Computed values

According to B2GP-PLYP-D3(BJ)//ωB97X-D3(BJ), the gas-phase dissociation InH2(iPr) → InH(iPr) + H (remark: not checked against measurements) has a ΔE_diss(0 K) of 2.85 eV.
At the PBEsol on r2SCAN+rVV10 geometries level, a free-standing (001) film of 12 cation layers cut from polar orthorhombic (Pca21) HfO2 (polar axis c, with 1 × (OH⁻ added on the positive face and H⁺ added on the negative face) per 26 Å² cell) (remark: not checked against measurements; sensitive to the arrangement of H) shows a vacuum level step across the film (positive-polarization side minus negative-polarization side) of 0.57 eV.
At the r2SCAN+rVV10//rev-vdW-DF2 level, AlBr2 on Mo(111) (remark: the same calculation in rev-vdW-DF2 missed its lab check; some starts fell apart, so it may be short-lived) shows an energy of formation from Al(s), HBr(g) and H2(g) of -5.58 eV.
According to HSE06 on r2SCAN geometries, a Zn atom (bonded to 3 O; to 4 O without the defect; 1.73 Å from the defect) at an O vacancy (charge 0; the missing O was bonded to 1 In and 3 Zn; nearest metals In at 1.7 Å, Zn at 1.7 Å, Zn at 1.7 Å, Zn at 2.6 Å and Zn at 3.3 Å) in amorphous indium-zinc oxide (1:1 In:Zn) (remark: such values missed their lab check; a learned potential made the glass) has a QCC C_Q for Zn-67 of 19.5 MHz.
At the r2SCAN+rVV10 level, H2O adsorbed on a full inhibitor layer of acetic acid (bound by AcOH + NH2* → C2H3O2* + NH3; 4.3 per nm²) on amorphous Si3N4 surface with 4.3 NH2 nm⁻² and 4.3 NH nm⁻² (1.16 nm² cell) (remark: one patch of a glass that a learned potential made; the slab has a lower form) shows a change in the cell's dipole moment on adsorption (positive if its positive end points outward) of -0.03 e Å, a zero-point correction to the adsorption energy, ΔE_ZPE of 0.11 eV and a harmonic entropy change of adsorption, ΔS_ads(250 °C, 1 bar) of -141 J/(mol K).
According to optB88-vdW//rev-vdW-DF2, the surface reaction CNH2(a) → CNH(a) + H(a) on the Si termination of HfSi(210) (unit cell axes b < c < a) (remark: not checked against measurements) has a ΔE_r (each adsorbed species calculated separately) of 0.17 eV.
According to DFT (PBEsol), structurally amorphous Ru80P20 (melt-quenched) (remark: a learned potential made the glass) has a shortest P–P nearest-neighbor distance of 2.58 Å, a shortest d(P–Ru) of 2.18 Å and a shortest Ru–Ru nearest-neighbor distance of 2.40 Å.
At the HSE06 ΔSCF on r2SCAN+rVV10 geometries level, an O atom (bonded to H and C, and to Mg of the surface; donating an H bond to O) of intact adsorbed MeOH on clean MgO(100) (coverage 0.71 per nm²) (remark: not checked against measurements) shows a ΔBE(O 1s) vs. O bonded to H and C in MeOH(g) of -1.66 eV.